Simulation summary

orthorhombic Ti₃V₂Al₃ (space group Immm) by DFT (r2SCAN) => mean Bader basin volume (Ti) 12.8 Å³, mean Bader basin volume (V) 14.8 Å³, mean Bader basin volume (Al) 18.9 Å³